r²SCAN predicts that a Zn atom (bonded to 4 O; 4.00 Å from the defect) at an O vacancy (charge +2; the missing O was bonded to 2 In and 1 Zn; nearest metals In at 2.2 Å, In at 2.4 Å, Zn at 2.6 Å, Zn at 3.7 Å and Zn at 3.7 Å) in InGaZnO4 in a low-density amorphous state at 5.53 g/cm³ (remark: such values missed their lab check; a learned potential made the glass) has a ⁶⁷Zn NMR quadrupolar coupling parameter C_Q of 27.8 MHz and an EFG tensor asymmetry of 0.81.